Computed values

DFT-r2SCAN gives one Ti interstitial in organosilicate glass (SiCOH) with one CH3 per Si (mean over cells' lowest sites) (remark: not checked against measurements; the glass is a bond-switching model) a (2+/1+) CTL above the VBM of 2.29 eV and a (1+/0) CTL above the VBM of 3.14 eV. optB88-vdW//rev-vdW-DF2 predicts that the reaction AlH3F* + RuF4* → RuHF4* + AlH2F* on Al/Ru-terminated RuAl(110) (remark: this method puts whole depositions too far uphill) has an energy of reaction with all species adsorbed separately of 0.02 eV. r²SCAN+rVV10 gives the ligand transfer Cl* + HCOOH → HCOO* + HCl, which hands HCOO to a top Ga atom (originally bonded to 3 N and 2 Cl) on Cl-covered GaN(0001) having three Cl atoms for each four uppermost Ga (1.05 nm² cell) (remark: the polar slab has an unscreened field) an atomic charge of the reacting Cl atom at the transition state from Bader analysis of -0.36 e and an atomic charge of the reacting H atom at the transition state from Bader analysis of 0.44 e. DFT-PBEsol gives Sn4 cluster on defective freestanding 1L-MoS₂, with 1 of every 16 top-face S atoms missing (lowest form found, unreacted with the surface) (remark: the same calculation in r2SCAN+rVV10 missed its lab check; each separated part has a vacancy of its own; the flat form isn't level) an energy released per atom when isolated adatoms aggregate into the cluster (positive if exothermic) of -0.44 eV, a reaction energy for cluster(N) → cluster(N−1) + isolated adatom, all adsorbed of -0.45 eV and a binding energy relative to separate adsorbed clusters of 2 and 2 atoms (positive if bound) of -0.95 eV. LAK on r²SCAN geometries predicts that an In atom (bonded to 5 O; to 6 O without the defect; 2.68 Å from the defect) at an O vacancy (charge +2; the missing O was bonded to 4 In; nearest metals In at 2.4 Å, In at 2.4 Å, In at 2.6 Å, In at 2.7 Å and In at 3.6 Å) in amorphous In-Zn oxide (In:Zn = 5:1) (remark: such values missed their lab check, which had only other elements; a learned potential made the glass) has an indium-115 quadrupolar coupling C_Q of 314 MHz. DFT-PBEsol predicts that the band of the Si-O stretch of OH bonded to Si (mixed with the motion of the slab's own bonds; the lower in wavenumber of 2 such; one mode per cell) at the reacting site after the step O-H* + O-HfI3* → (O)2HfI2* + HI (earlier: HfI4 binds at O-H and loses I as HI) on a-SiO₂ (4.1 OH/nm²) (1.5 nm² cell) (remark: not checked against measurements; one small patch, and a learned potential made the glass; the product may have lower forms; rough, from few k-points) has an infrared band strength per cell, summed over the two in-plane axes of 190 km/mol. RPBE on rescaled r²SCAN geometries gives a freestanding [111]-oriented nanowire, 0.44 nm in diameter, of OsSi (Pm3̄m) (6 atoms per repeat, as Os3Si3) a N(E_F) of 0.947 states/(eV atom). optB88-vdW//rev-vdW-DF2 gives CH₄ on the Ni-terminated (100) surface of δ-Ni₂Si (axes b < a < c) bearing 7.6 CH₃ species per nm² (1.05 nm² cell) (remark: the same calculation in rev-vdW-DF2 missed its lab check on clean surfaces; the search may have missed a lower arrangement of the layer) an adsorption energy (negative values indicate binding) of -0.17 eV and an adsorption energy penalty vs. the clean surface (positive = weaker binding) of 0.08 eV.